DFT results

crystal  symmetry  method  incompressibility [GPa]
MgCdZn4O6  P3m1  SevenNet-l3i5 (machine-learned potential)  120